According to DFT-HSE06, triclinic Hf2ON2 (P1) has a calculated minimum direct energy gap of 3.26 eV, a calculated band-gap energy (incl. SOC) of 3.09 eV and a calculated min. direct gap (incl. SOC) of 3.26 eV.
According to DFT-HSE06, tetragonal TaRuO4 (I41md) has a calculated minimum direct energy gap of 1.73 eV.
At the DFT-HSE06 level, Sr2YMnS5 (Cmc21) shows a calculated minimum direct energy gap of 0.94 eV.
At the r²SCAN+U level, tetragonal MoNpBa2O6 (I4/m) shows a calculated minimum direct energy gap of 1.15 eV and a calculated band-gap energy (incl. SOC) of 1.07 eV.
At the DFT-HSE06 level, rhombohedral Li5NCl2 (R-3m) shows a calculated minimum direct energy gap of 3.20 eV and a calculated band-gap energy (incl. SOC) of 3.12 eV.
According to DFT-HSE06, rhombohedral CeRaAs2 (R-3m) has a calculated minimum direct energy gap of 1.18 eV, a calculated band-gap energy (incl. SOC) of 0.91 eV and a calculated min. direct gap (incl. SOC) of 1.08 eV.
At the DFT-HSE06 level, orthorhombic CrPdLiO4 (Imma) shows a calculated minimum direct energy gap of 2.34 eV.
At the DFT-HSE06 level, RaCdF4 (Cmc21) shows a calculated minimum direct energy gap of 6.13 eV, a calculated band-gap energy (incl. SOC) of 5.82 eV and a calculated min. direct gap (incl. SOC) of 6.12 eV.
At the DFT-r2SCAN level, triclinic CuRb4Ge2O7 (P-1) shows a calculated minimum direct energy gap of 1.77 eV.
At the DFT-HSE06 level, CrVO4-type titanium(III) phosphate shows a calculated minimum direct energy gap of 3.29 eV.
According to DFT-r2SCAN, rhombohedral MgGa2O4 (magnesium gallate) (R3m) has a calculated minimum direct energy gap of 3.31 eV.
According to DFT-HSE06, C3H6MnN4O4 (Pca21) has a calculated minimum direct energy gap of 4.79 eV.
According to DFT-HSE06, trigonal Mn2ZnRb3F9 (P-3m1) has a calculated minimum direct energy gap of 5.23 eV.
At the DFT-HSE06 level, triclinic C2H7O8P2Yb (P-1) shows a calculated minimum direct energy gap of 4.18 eV.
At the DFT-HSE06 level, triclinic C6H9CdCl2N3S (P-1) shows a calculated minimum direct energy gap of 4.27 eV and a calculated band-gap energy (incl. SOC) of 4.21 eV.
According to DFT-HSE06, tetragonal UCaLiF8 (I-4) has a calculated minimum direct energy gap of 3.48 eV.
At the DFT-HSE06 level, rhombohedral VLi2NaF6 (R3) shows a calculated minimum direct energy gap of 3.75 eV.
At the r²SCAN+rVV10 level, triclinic C24H16N8O12 (P-1) shows a calculated minimum direct energy gap of 1.85 eV.
According to DFT-HSE06, monoclinic NpSr5N5 (C2) has a calculated minimum direct energy gap of 1.56 eV.
According to DFT-HSE06, matlockite-type yttrium oxychloride has a calculated minimum direct energy gap of 6.49 eV and a calculated band-gap energy (incl. SOC) of 6.45 eV.
At the DFT-r2SCAN level, rhombohedral NbLaCa2O6 (R3) shows a calculated minimum direct energy gap of 4.30 eV.
At the DFT-HSE06 level, rhombohedral Cs2PbSe2O6 (R-3m) shows a calculated minimum direct energy gap of 4.68 eV, a calculated band-gap energy (incl. SOC) of 3.95 eV and a calculated min. direct gap (incl. SOC) of 4.36 eV.
At the DFT-HSE06 level, tetragonal CaSrF4 (I41/amd) shows a calculated minimum direct energy gap of 9.17 eV and a calculated band-gap energy (incl. SOC) of 9.17 eV.
At the DFT-HSE06 level, monoclinic NaClF6 (C2/m) shows a calculated minimum direct energy gap of 4.68 eV and a calculated band-gap energy (incl. SOC) of 4.59 eV.
According to DFT-HSE06, monoclinic Ta2MnZn2O8 (C2/c) has a calculated minimum direct energy gap of 4.23 eV and a calculated band-gap energy (incl. SOC) of 4.18 eV.
At the DFT-HSE06 level, sainfeldite (Ca5(HAsO4)2(AsO4)2·4H2O) shows a calculated minimum direct energy gap of 6.05 eV and a calculated band-gap energy (incl. SOC) of 6.03 eV.
According to DFT-HSE06, K2CuPt2O6 (C2/m) has a calculated minimum direct energy gap of 3.40 eV and a calculated band-gap energy (incl. SOC) of 3.39 eV.
According to r²SCAN+rVV10, tetragonal GdKSe4 (P4/nbm) has a calculated minimum direct energy gap of 1.69 eV.
According to DFT-HSE06, rhombohedral NiMgLa2O6 (R-3) has a calculated minimum direct energy gap of 2.93 eV and a calculated band-gap energy (incl. SOC) of 2.66 eV.
According to DFT-HSE06, Ba3Bi2O (Pbam) has a calculated minimum direct energy gap of 0.71 eV, a calculated band-gap energy (incl. SOC) of 0.38 eV and a calculated min. direct gap (incl. SOC) of 0.53 eV.
At the DFT-HSE06 level, triclinic C16H18N4O2 (P-1) shows a calculated minimum direct energy gap of 4.70 eV and a calculated band-gap energy (incl. SOC) of 4.65 eV.
According to DFT-HSE06, orthorhombic NaKPo (Pnma) has a calculated minimum direct energy gap of 1.94 eV, a calculated band-gap energy (incl. SOC) of 1.24 eV and a calculated min. direct gap (incl. SOC) of 1.24 eV.